Simulation summary

1. ytterbium-doped Hf0.5Zr0.5O2 in the polar Pca2_1 phase, Yb on 6.25% of cation sites with compensating V_O on 1.56% of O sites, stress-free, one quasi-random Hf15Zr15Yb2O63 cell: r²SCAN+rVV10 (remark: not checked against measurements) mean optical permittivity 4.82
2. HfO2:Al,Ce (P21/c monoclinic), Al on 6.25% and Ce on 3.12% of cation sites, compensating vacancies on 1.56% of O sites, stress-free, one quasi-random Hf29Al2CeO63 cell: r²SCAN+rVV10 (remark: not checked against measurements) mean optical permittivity 4.58
3. monoclinic P21/c HfO2 doped with 18.8% Ge on the cation sites, stress-free, one quasi-random Hf26Ge6O64 cell: DFT (LDA) (remark: not checked against measurements) mean optical permittivity 4.92
4. Hf0.5Zr0.5O2:In,Nb (12.5 and 12.5 cat%, respectively) in the monoclinic P21/c phase, stress-free, one quasi-random Hf12Zr12In4Nb4O64 cell: DFT-r2SCAN (remark: not checked against measurements) mean optical permittivity 4.86
5. Y,F-codoped t-ZrO2 (P42/nmc) with 12.5% Y on the cation sublattice and 6.25% F on the anion sublattice, stress-free, one quasi-random Zr28Y4O60F4 cell: DFT-r2SCAN (remark: not checked against measurements; the tetragonal cell is distorted, and is tetragonal only on average) mean optical permittivity 4.80
6. HfO2:Al,Gd (P21/c monoclinic), Al on 3.12% and Gd on 3.12% of cation sites, compensating vacancies on 1.56% of O sites, stress-free, one quasi-random Hf30AlGdO63 cell: DFT-r2SCAN (remark: not checked against measurements) mean optical permittivity 4.49
7. magnesium-doped tetragonal ZrO2 (space group P42/nmc) with Mg on 3.12% of its cation sites and compensating vacancies on 1.56% of its O sites, clamped to the polar phase's (001) plane at 0% biaxial strain, in its own lowest orientation, one quasi-random Zr31MgO63 cell: DFT (LDA) (remark: not checked against measurements) mean optical permittivity 5.46
8. aluminum–cerium co-doped tetragonal ZrO2 (P42/nmc), on 6.25% and 3.12% of cation sites respectively, with 1.56% of O sites vacant as compensation, stress-free, one quasi-random Zr29Al2CeO63 cell: DFT (LDA) (remark: not checked against measurements) mean optical permittivity 5.53
9. monoclinic P21/c HfO2 doped with 6.25% C on the cation sites, stress-free, one quasi-random Hf30C2O64 cell: DFT-r2SCAN (remark: not checked against measurements) mean optical permittivity 4.40
10. monoclinic P21/c ZrO2 with 9.38% cation-site Mn doping and 4.69% of O sites vacant for charge compensation, stress-free, one quasi-random Zr29Mn3O61 cell: DFT (LDA) (remark: not checked against measurements; the gap is narrow, which makes responses unsure) mean optical permittivity 5.41
11. Ga+V co-substituted ZrO2 with the tetragonal P42/nmc structure (cation-site fractions: 6.25% Ga, 6.25% V), stress-free, one quasi-random Zr28Ga2V2O64 cell: DFT-PBEsol (remark: not checked against measurements; the tetragonal cell is distorted, and is tetragonal only on average) mean optical permittivity 5.56
12. yttrium–cerium co-doped tetragonal ZrO2 (P42/nmc), on 12.5% and 6.25% of cation sites respectively, with 3.12% of O sites vacant as compensation, stress-free, one quasi-random Zr26Y4Ce2O62 cell: DFT-PBEsol (remark: not checked against measurements; the tetragonal cell is distorted, and is tetragonal only on average) mean optical permittivity 5.53
13. polar orthorhombic (Pca21) HfO2 with Be on 3.12% of the cation sites and compensating vacancies on 1.56% of the O sites, stress-free, one quasi-random Hf31BeO63 cell: DFT-r2SCAN (remark: not checked against measurements) mean optical permittivity 4.63
14. yttrium-doped tetragonal Hf0.5Zr0.5O2 (space group P42/nmc) with Y on 6.25% of its cation sites and compensating vacancies on 1.56% of its O sites, clamped to the polar phase's (001) plane at -2% biaxial strain, in its own lowest orientation, one quasi-random Hf15Zr15Y2O63 cell: DFT-r2SCAN (remark: not checked against measurements) mean optical permittivity 4.86
15. tetragonal (P42/nmc) Hf0.5Zr0.5O2 with Ba on 9.38% of the cation sites and compensating vacancies on 4.69% of the O sites, stress-free, one quasi-random Zr15Hf14Ba3O61 cell: DFT-PBEsol (remark: not checked against measurements; the tetragonal cell is distorted, and is tetragonal only on average) mean optical permittivity 5.24
16. polar orthorhombic (Pca21) HfO2 with Al on 3.12% of the cation sites and Nb on 3.12% of the cation sites, stress-free, one quasi-random Hf30AlNbO64 cell: DFT-r2SCAN (remark: not checked against measurements) mean optical permittivity 4.73